First-principles data

Formula  Space group  System  Method  Remark  Highest optical phonon frequency at Γ [cm⁻¹]
Li2Cu2TiS4  I-42m, #121  -  PBEsol  without LO-TO splitting  458
HfWPtS6  P3m1, #156  -  r²SCAN+rVV10  without LO-TO splitting  360
Ni4Zn3Al  I4/mmm, #139  under 5 GPa pressure  PBEsol  without LO-TO splitting  350
Al3BP3As  Pmm2, #25  +1.5% (001) biaxial strain, out-of-plane dimension fixed  PBEsol  without LO-TO splitting  620
TaPt2SSe5  P3m1, #156  under 1 GPa pressure  rVV10  without LO-TO splitting  303
layered perovskite K2SrTa2O7  -  under 3 GPa pressure  PBEsol  without LO-TO splitting  809
Na3As-type Na3Sb  -  under 8 GPa pressure  PBEsol  without LO-TO splitting  264
AlB2-type VB2  -  +4.5% [0001]/[1-100] shear strain  r2SCAN  without LO-TO splitting  937
Ca3MgO  Pm-3m, #221  -  PBEsol  without LO-TO splitting  254
GaBP2  R3m  -  LDA  without LO-TO splitting  732
Zr2MgAl  Cmmm, #65  -  PET-OMAD-S (machine-learned potential)  without LO-TO splitting  292
CaMg2H6  P4/mmm  +0.8% biaxial strain in the (110) plane  r2SCAN  without LO-TO splitting  1729